DFT results

At the hybrid DFT (HSE06) level, orthorhombic BaZn(CN2)2(001) in Pbca (N termination above C, from the bulk band edges) shows an electron affinity (EA) of 1.76 eV.

According to r2SCAN+U, orthorhombic DyMn2O5(010) in Pbam (Mn termination above O, from the bulk band edges) (remark: 4f levels left out) has a valence band maximum below the vacuum level of 5.74 eV.

At the DFT (r2SCAN) level, the S_C–N_C complex in 4H-silicon carbide in P63mc (remark: at or just beyond a band edge in HSE06) shows a (−/0) level relative to the valence band maximum of 2.74 eV.

At the DFT (r2SCAN) level, the N_O–F_O complex in β-gallium oxide shows a metastable (2+/3+) level relative to the valence band maximum of -0.65 eV.

According to DFT (r2SCAN), orthorhombic CaMgAg(101) in Pnma (CaAg termination above Ca) has a workfunction of 3.01 eV.

According to r2SCAN+rVV10, kesterite Ag2ZnSnTe4(110) (AgSnTe2 termination above AgZnTe2 and, on the other side, AgZnTe2 termination above AgSnTe2) has an avg. surface energy γs of 0.47 J m⁻² and a directionally averaged mean tensile surface stress f of 0.6 N/m.

At the hybrid DFT (HSE06) level, a V_As center in monoclinic BaAs2 in Pc (Wyckoff position 2a (0.11, 0.49, 0.24)) shows a (−/+) level relative to the valence band maximum of 0.55 eV and a (−/+) level's depth below the conduction band minimum of 0.27 eV.

At the DD-RSH-CAM level, Al on Si's site in Ge2SiO6 in C2/c (remark: further charges may be stable) shows a (−/0) level relative to the valence band maximum of 3.52 eV and a (−/0) level's depth below the conduction band minimum of 5.51 eV.

According to hybrid DFT (HSE06), the Zn_Sn–Zn_Sn complex in rutile tin dioxide (remark: the host may rearrange around Zn_Sn–Zn_Sn(-2)) has a total spin moment for q = -2 of 0 Bohr magnetons.

At the DFT (r2SCAN) level, half-Heusler YPdSb(111) (half a plane of Y termination above Sb, from the bulk band edges) shows a valence band maximum below the vacuum level of 2.07 eV.

At the DFT (r2SCAN) level, a dilute Si solute in L12 Fe3Ga in Pm-3m (remark: it replaces Ga) shows a solution enthalpy at the solid solubility limit of -0.02 eV, a solute-induced volume change of -2.7 Å³ per solute atom and a magnetic moment of the solute atom of -0.2 Bohr magnetons.

According to DFT (r2SCAN), the (11-20) surface of Y4MgAg2Zn in R-3m (ending in Y4MgAg2Zn over Y4MgAg2Zn) has a vertical relaxation of surface magnesium (negative towards the centre of the slab) of 0.26 Å, a vertical relaxation of surface silver (negative towards the centre of the slab) of -0.30 Å and a vertical relaxation of surface zinc (negative towards the centre of the slab) of -0.25 Å.